Computed values

* isolated Sb(ads) at step B (triangular microfacet) of Ag(111): transition-state theory on RPBE with r2SCAN+rVV10's prefactor (remark: the same calculation in r2SCAN+rVV10 missed its lab check on barriers) per-path rate constant for hopping along the foot of the step at 25 °C 1.6e+06 s⁻¹, per-path rate constant for hopping along the foot of the step at 100 °C 2.6e+07 s⁻¹, per-path rate constant for hopping along the foot of the step at 250 °C 6.1e+08 s⁻¹, per-path rate constant for hopping along the foot of the step at 400 °C 3.5e+09 s⁻¹
* zinc-blende GaAs (F-43m), nitrogen-sulfur pair (N_As–S_As), charge +1, Cs symmetry, local vibrational mode: the 2nd highest of 3: RPBE at r2SCAN's lattice (remark: the cell may be too small) harmonic vibrational frequency (64-site supercell, single k-point) 450 cm-1
* a-In–Ga–Zn–O with cation ratio In:Ga:Zn = 2:1:3, O atom (neighbours Ga at 1.85 Å (which has 4 O), Zn at 1.87 Å (4 O), In at 2.21 Å (5 O)), quenched, defect-free, sample ID 1, 1 eV broadening applied, energy calibrant: measured ZnO peak: r2SCAN with half a core hole (remark: such values missed their lab check; a learned potential made the glass) leading-edge position of the O K-edge XAS at σ_abs = 0.25 Mb 531.60 eV, normalized first moment of the O K-edge XAS spectrum over 528–548 eV 538.91 eV, oxygen K-edge absorption peak energy (1st of 3 peaks) 533.1 eV, absorption peak position E_peak at the O K edge (peak 2 of 3) 537.2 eV, energy of the 3rd of 3 peaks in the O K-edge XAS spectrum 539.2 eV
* YAG (Y3Al5O12) (Ia-3d), Pb on Al's site, on the 16a site with 6 O neighbours at a mean 1.92 Å: r2SCAN with HSE06 band edges (remark: this method missed its lab check on levels) ZPL energy for hole capture by the -1 charge state 3.64 eV, reorganisation energy λ for hole capture by a centre of charge -1 1.17 eV, average phonon energy for hole capture in charge state -1 64 meV, Huang–Rhys factor (lower bound) for hole capture in the -1 charge state 18.4, classical energy barrier for hole capture by multiphonon emission at charge -1 1.30 eV, emission FWHM at 300 K for hole capture in charge state -1 0.70 eV
* S/Mo(100) at a coverage of 7.6 atoms/nm², recoil ejection of Mo from the surface, Mo launched straight out along the surface normal, E_recoil = 8.432 eV, 9×Mo-Mo + 4×Mo-S bonds, 1.25 Å under the highest atom, A = 0.79 nm², T = 0 K, one run: r2SCAN molecular dynamics kinetic energy of Mo along the surface normal at t = 14.14 fs 7.41 eV, kinetic energy of Mo along the surface normal at t = 26.44 fs 5.63 eV, kinetic energy of Mo along the surface normal at t = 43.42 fs 4.42 eV, kinetic energy of Mo along the surface normal at t = 62.4 fs 3.47 eV, kinetic energy of Mo along the surface normal at t = 80.4 fs 2.60 eV, kinetic energy of Mo along the surface normal at t = 105.36 fs 1.72 eV
* pseudomorphic Si0.5Ge0.5 on Si(001), Si atom (bonded to 2 Si at 2.36 Å and 1 Ge at 2.47 Å; 2.1 Å from the defect's centre; 0.7 Å into the Si from the interface) at a Ge vacancy (charge -1; spin moment 1 μB; 0.7 Å into the Si0.5Ge0.5 from the interface) in a stack: PBEsol ΔSCF on HSE06 geometries (remark: atoms' shifts narrowly missed their lab check; one small model of the interface; includes a wider rearrangement of the stack; atoms move off their sites; the frozen core made Si's shifts 12% too large in test molecules) Si 2p ΔBE, initial-state part (with defect minus without, same atom) -0.40 eV, final-state relaxation contribution to the Si 2p BE shift vs. the same atom with no defect -0.37 eV
* alpha-quartz SiO2 (P3221), beryllium incorporated on the silicon sublattice (Be_Si), charge -1, spin 1/2, about C1 symmetry, nucleus: O with 2 Si at 1.61 to 1.62 Å, 2.66 Å from the atom with the most spin: DFT-HSE06 smallest-magnitude principal value of the ¹⁷O hyperfine tensor -5.63 MHz, intermediate-magnitude principal value of the ¹⁷O hyperfine tensor -5.85 MHz, ¹⁷O A-tensor eigenvalue of largest magnitude -11.8 MHz, core correction A1c to the ¹⁷O Fermi-contact hyperfine coupling 1.38 MHz
* protonolysis reaction SiHI2NH2(g) + NH3(g) → SiI2(NH2)2(g) + H2(g): transition-state theory with Eckart tunneling on PW6B95-D3(BJ)//ωB97X-D3(BJ) (remark: the same calculation in ωB97M-V missed its lab check on rates) log10 k at 100 °C (high-pressure limit, k in cm³ molecule⁻¹ s⁻¹) -31.3, log10 k at 200 °C (high-pressure limit, k in cm³ molecule⁻¹ s⁻¹) -27.9, log10 k at 300 °C (high-pressure limit, k in cm³ molecule⁻¹ s⁻¹) -25.6, log10 k at 400 °C (high-pressure limit, k in cm³ molecule⁻¹ s⁻¹) -23.9